Simulation summary

HSE06 gives Zn4Hf3SnO12 in P-1, triclinic (remark: doubtful: it includes the strain energy of another functional's geometry) a mixing enthalpy with respect to Pnma ZnHfO3 and Pnma ZnSnO3 of -0.480 meV/atom.